According to LDA, a nanosheet of ordered ZrSe$_{0.5}$Te$_{1.5}$ [No. 6] (2 layers) has an electronic density of states near the Fermi level (within about 0.2 eV) of 0.227 states/eV per atom. At the HSE level, a (1 1 0) slab of RuIrO$_{4}$ (ruthenium iridium oxide) [No. 109] (11.2 Å film) shows an E$_{vac}$ − E$_{F}$ of 6.2 eV.